- 4H-SiC (P6_3mc), tantalum at the carbon position (Ta_C), 4H crystal with 1E20 cm-3 defects of charge +3, Ta shifted off the k-type C site as in a vacancy-interstitial complex, carrier-phonon scattering omitted, orientation-averaged: HSE06 (partly with r2SCAN force constants) + T-matrix and Boltzmann transport (remark: the same calculation in r2SCAN missed its lab check on dopants that give free carriers; the defect's scattering is probably a little low; from a small supercell, whose images affect the defect strongly) κ_L (300 K, defect IFC perturbation only) 177 W/mK